Computed values

Formula	Space group	System	Functional	Remark	Result
NdTlP2S7 (100)	#14	-	r²SCAN+rVV10	4f levels left out	ionization potential 6.10 eV
Y2BiO2	Amm2	-	r2SCAN	-	net magnetic moment 0.00 μB per atom
Al5Ir3Os5Fe2Ta2ZrHf2 (112)	#5	treated as non-magnetic	r2SCAN	may be polar	surface energy 3.02 J/m²
Zr4RbCl5	#13	-	r²SCAN+rVV10	-	volume 24.9 Å³ per atom
Pt2Mn9B8	#55	-	r2SCAN	the magnetic order is undecided	largest atomic moment 3.31 μB; magnetisation 0.00 T; size of the spin polarisation at Fermi level 0.00 %; lead of parallel spins over the best other order -115 meV per magnetic atom
Ba3BN3 (110)	#123	-	r2SCAN	-	surface energy 0.37 J/m²
Co6Ta2O15Te2	#155	-	r²SCAN+U+rVV10	-	computed least direct gap 2.43 eV
CoCu11Sr3RbO16	#8	-	HSE06	-	volume 14.2 Å³ per atom
BiMn3(IO3)(SeO3)7	P1	-	r2SCAN	-	volume 15.5 Å³ per atom
ordered W0.5Mo0.5O3	#143	-	r²SCAN+U	-	computed least direct gap 2.75 eV
Ti2RuIr2GeSi	I212121	(013) surface	r2SCAN	-	surface energy 2.28 J/m²
NaCuTe	I41md	-	r2SCAN	-	formation energy -0.55 eV per atom
Bi6Sc5IrTe6O36	P321	(01-12) surface	r2SCAN	-	work function 5.62 eV
ReB2-type tungsten diboride	#194	-	r2SCAN	-	shear modulus 275 GPa; Young's modulus 642 GPa
ThY2CaC5	#10	-	r2SCAN	-	net magnetic moment 0.00 μB per atom
AlNaSe2	#33	-	r2SCAN	-	shear modulus 12 GPa; Young's modulus 32 GPa
SnGa2O4	#40	-	HSE06	-	net magnetic moment 0.00 μB per atom
Nb4Li3KO8	#164	-	r2SCAN	-	density 5.65 g/cm³; energy above competing phases 13 meV/atom; cohesive energy 5.91 eV/atom
ordered Hf0.5Zr1.5Pd	#99	-	r2SCAN	-	formation energy -0.45 eV per atom
PdZr8P4Se8	R-3m	-	r2SCAN	-	bulk modulus 68 GPa
W10Ga2C9	P-6m2	-	r2SCAN	-	bulk modulus 327 GPa
Sc6AuLiI12 (10-11)	#148	-	r²SCAN+rVV10	-	surface energy 0.25 J/m²
Zr7C3Te6	#162	-	OFR2	-	formation energy -0.94 eV per atom
Hf3BO	Pnma	(201) surface	r2SCAN	-	surface energy 2.31 J/m²
Ti6C5	#12	-	r2SCAN	-	elongation of the equilibrium shape 1.01; flatness of the equilibrium shape 1.01; share of the equilibrium shape on its main form of face 64 %; mean surface energy of the equilibrium shape 2.02 J/m²; formation energy of a 5 nm particle -0.778 eV per atom; sphericity of the equilibrium shape 0.82
PaFeRu2	I4/mmm	-	r2SCAN	-	formation energy -0.20 eV per atom
PbAl7Ga8As16 (100)	#42	-	r2SCAN	-	surface energy 0.68 J/m²
NaSr3AlAs2Se2	P2/m	(113) surface	r²SCAN+rVV10	-	surface energy 0.55 J/m²
In3Pt12Ti	#123	-	r2SCAN	-	volume 15.9 Å³ per atom
PbLu15W7TcO48	P1	-	r²SCANh	the magnetic order is undecided	largest atomic moment 0.97 μB
Ga19Sn5IrO40	Cm	(010) surface	r2SCAN	-	surface energy 1.77 J/m²
Cd5Hg5Te2S8	#5	-	r²SCAN+rVV10	-	density 6.41 g/cm³; energy above competing phases 30 meV/atom; cohesive energy 2.47 eV/atom